First-principles data

* the reaction RhCl(PF3)2* + AlCl3* → Rh(PF3)2* + AlCl4* on Al/Rh-terminated RhAl(110): rev-vdW-DF2 (remark: this method puts whole depositions too far uphill) ΔE_rxn (species adsorbed separately) -0.44 eV